Simulation summary

formula, symmetry, case, method, transition level ε(+1/0) measured from the VBM [eV], transition level ε(+1/0) measured down from the CBM [eV], transition level ε(0/−1) measured from the VBM [eV], transition level ε(0/−1) measured down from the CBM [eV]
AgHg₂GaS₄, I4̄2m, manganese-for-gallium substitution (Mn_Ga), HSE, 0.11, 1.08, 0.35, 0.84